Calculated properties

Mg₂RhAl₃ intermetallic (R3̄m, rhombohedral) was studied in DFT-PBEsol (remark: without LO-TO splitting), where its highest Γ-point phonon frequency equals 464 cm-1.
Within DFT-r2SCAN, Pb₄CdSTe₄ (R3̄m, rhombohedral) is found to have a lowest zone-center optical phonon frequency (negative if imaginary) of 24.70 cm-1.
MnZnSn intermetallic (P4/nmm, tetragonal) (cell parameters taken from MnZnGe) was studied in SevenNet-0 (machine-learned potential) (remark: without LO-TO splitting), where its highest Γ-point phonon frequency equals 265 cm-1.
Within PBEsol+DMFT, the copper gallium tungsten oxide CuGaW₂O₆ (R3, rhombohedral) (ε_biax = +1.6% in the (0001) plane, all other strains zero) is found to have a largest local d moment surviving at long times in the paramagnet of 0.005 Bohr magnetons, a largest instantaneous d-shell magnetic moment of 0.206 Bohr magnetons and a mass enhancement m*/m of 1.000.
the magnesium zinc telluride MgZn₅Te₆ (P3m1, trigonal) was studied in DFT-HSE06, where its calculated band gap equals 2.2 eV.
Within DFT-r2SCAN, AlGe₂Sb (I4̄2d, tetragonal) is found to have a calculated band gap of 0.5 eV.
Within DFT (LDA), CuSn (P21/m) is found to have a DOS near EF (about ±0.2 eV) of 0.327 states/eV per atom and an average vF of 11.13 10⁵ m/s.
Within evGW0@r2SCAN, ordered Ba₀.₅Ca₀.₅HfO₃ (Imm2, orthorhombic) is found to have a calculated smallest valence-to-conduction band gap at the same k-point of 6.144 eV.
the cesium sodium copper oxide CsNa₂CuO₂ (I4/mmm, tetragonal) was studied in RPA@r2SCAN, where its ΔHf equals -1.3 eV per atom.
Within DFT-PBEsol, the beryllium cadmium zinc sulfide Be₂CdZn₂S₅ (R3m, rhombohedral) (ε_biax = +2% in the (112̄0) plane) is found to have a lowest zone-center optical phonon frequency (negative if imaginary) of 44.10 cm-1.
Within DFT-HSE06, CuNi3In4 (Im-3m) is found to have a DOS near EF (about ±0.2 eV) of 0.222 states/eV per atom.
Within optB88-vdW, IrPtAl₂ intermetallic (P4/mmm, tetragonal) is found to have a volume per atom of 14 Å^3/atom.
NbAsS (Immm, orthorhombic) (+1.5% strain applied along the [001] axis) was studied in DFT-PBEsol, where its a-axis lattice constant equals 3.446 Å, its cell parameter along the b axis equals 4.947 Å, its unit cell dimension c equals 12.04 Å, its mass density equals 6.468 g/cm^3, its average nearest-neighbor distance ⟨dNN⟩ equals 2.506 Å and its distance from sulfur to the closest atom in its first coordination shell equals 2.552 Å.
InAlBAs₃ (P3m1, trigonal) was studied in DFT (LDA), where its lowest zone-center optical phonon frequency (negative if imaginary) equals 45.18 cm-1.
Ag₂P₂O₇ (C2/m, monoclinic) was studied in DFT-r2SCAN, where its lowest zone-center optical phonon frequency (negative if imaginary) equals 58.93 cm-1.
Within HSE06+D3(BJ), CuF3 (C2/m) (-1.6% biaxial strain in the (001) plane) is found to have a largest local magnetic moment (spin contribution) of 1.286 Bohr magnetons, a strain energy of 3.293 meV per atom and an average in-plane stress (tensile positive) of -2.727 GPa.